Calculated properties

Ba2IrGa in #160 / HSE12s / atomic volume 37.6 Å3/atom